Computed values

| compound | space group | experiment | functional | result |
|---|---|---|---|---|
| K₃NaNb₄O₈F₈ | P2₁/m, #11 | - | r2SCANh | ρ 3.69 g/cm³ |
| YScZrB₆ | P6mm, #183 | - | r2SCAN meta-GGA | ρ 4.96 g/cm³; signed distance to the hull of all other phases (positive above) 13 meV atom⁻¹; DOS(EF) 0.25 per eV per atom |
| Na₃AgTe₂ | Ibam, #72 | - | r2SCAN+rVV10 | ρ 4.10 g/cm³; atomisation energy per atom 2.74 eV/atom |
| ordered In₀.₅Ga₀.₅O | R3m, #160 | - | HSE06+D3 | ρ 6.49 g/cm³; signed distance to the hull of all other phases (positive above) 280 meV atom⁻¹ |
| SiO(SeO₃) | C2/m, #12 | - | r2SCAN+rVV10 | ρ 3.24 g/cm³; signed distance to the hull of all other phases (positive above) 82 meV atom⁻¹; atomisation energy per atom 4.95 eV/atom |
| KMg₂BiSe | P2/m, #10 | - | r2SCAN+rVV10 | ρ 4.11 g/cm³; signed distance to the hull of all other phases (positive above) 44 meV atom⁻¹; atomisation energy per atom 2.88 eV/atom |
| bixbyite Al2O3 | Ia-3 | Al2O3 (phase not stated): density 4 g/cm³ (300 K), cohesive energy 6.33 eV per atom (atomization enthalpy at 298 K, from measured heats, thermochemical cycle) | r2SCAN meta-GGA | ρ 3.86 g/cm³; signed distance to the hull of all other phases (positive above) 40 meV atom⁻¹; atomisation energy per atom 6.41 eV/atom |
| Pb₄Sn₂SbAsO₁₃ | C2, #5 | - | r2SCAN meta-GGA | ρ 8.50 g/cm³; signed distance to the hull of all other phases (positive above) 47 meV atom⁻¹; atomisation energy per atom 4.40 eV/atom |
| Ag₂ZnSnS₄ | I4̄2m, #121 | Ag2ZnSnS4 (pirquitasite, I-4): density 4.822 g/cm³ (calculated from X-ray cell, X-ray diffraction) | r2SCAN meta-GGA | ρ 4.78 g/cm³; signed distance to the hull of all other phases (positive above) 20 meV atom⁻¹; atomisation energy per atom 3.27 eV/atom |
| full-Heusler LiPd₂Si | - | - | r2SCAN meta-GGA | ρ 8.00 g/cm³; signed distance to the hull of all other phases (positive above) -28 meV atom⁻¹; atomisation energy per atom 4.29 eV/atom; DOS(EF) 0.38 per eV per atom |
| HfSiO₄ | I4₁/amd, #141 | density 7 g/cm³ (hafnon, zircon type) | r2SCAN meta-GGA | ρ 6.97 g/cm³; signed distance to the hull of all other phases (positive above) -41 meV atom⁻¹; atomisation energy per atom 7.19 eV/atom |
| LiLa₃Y₃Al₃Se₁₄ | P3, #143 | - | r2SCAN+rVV10 | ρ 5.31 g/cm³; signed distance to the hull of all other phases (positive above) 18 meV atom⁻¹; atomisation energy per atom 5.02 eV/atom |
| CuWMoO7 | P-1 | - | r2SCAN meta-GGA | ρ 5.76 g/cm³; signed distance to the hull of all other phases (positive above) 54 meV atom⁻¹; atomisation energy per atom 5.60 eV/atom |
| PbBi₂Si₃O₉(TeO₃) | P2₁3, #198 | - | r2SCAN meta-GGA | ρ 6.28 g/cm³; signed distance to the hull of all other phases (positive above) 25 meV atom⁻¹; atomisation energy per atom 5.14 eV/atom |
| TbCu₂Ge₂ | I4/mmm, #139 | - | r2SCAN meta-GGA | ρ 8.59 g/cm³; DOS(EF) 0.226 per eV per atom |
| Zr₈Tc | C2/m, #12 | - | r2SCAN meta-GGA | ρ 6.88 g/cm³; signed distance to the hull of all other phases (positive above) 18 meV atom⁻¹; atomisation energy per atom 5.83 eV/atom; DOS(EF) 0.95 per eV per atom |